N2 adsorbed on Ir(111), with a quarter layer of O in fcc hollows (2×2), coverage 0.98 per nm², intact; RPBE; shortest N_ads–Ir_surf bond distance 1.95 angstrom